Computed values

Within r2SCAN + spin-orbit coupling, positive charge carriers (holes) in proustite silver thioarsenite is found to have a thermopower at 900 K for a doping level of 1e+18 cm⁻³ of 572 uV/K, a thermopower at 900 K for a doping level of 1e+19 cm⁻³ of 376 uV/K, a thermopower at 900 K for a doping level of 1e+20 cm⁻³ of 190 uV/K and a thermopower at 900 K for a doping level of 1e+21 cm⁻³ of 52 uV/K.

N-type carriers in InSnTe (R-3m) was studied in r2SCAN + spin-orbit coupling (remark: The undoped crystal's own electrons and holes change the coefficient by 10 μV/K or more up to 10¹⁸ per cm³ at 300 K, up to 10¹⁸ at 600 K and up to 10¹⁹ at 900 K, and the second set's often at heavier doping and lower temperature too. Those values hang on the gap, and on giving electrons and holes the same relaxation time. r2SCAN usually makes a gap too narrow. HSE06 gives these bands a gap of 0.20 eV), where its thermopower at 900 K for a doping level of 1e+18 cm⁻³ equals -84 uV/K, its thermopower at 900 K for a doping level of 1e+19 cm⁻³ equals -160 uV/K and its thermopower at 900 K for a doping level of 1e+20 cm⁻³ equals -181 uV/K.